We ran r2SCAN+rVV10 on PbCdHgSn2S5 (I4mm) (remark: doubtful: the cell and its end members may not have kept one structure) and found that its alloy formation enthalpy from the I4/mmm parent compounds PbCd2Sn2S5 and PbHg2Sn2S5 is -4.615 meV per atom.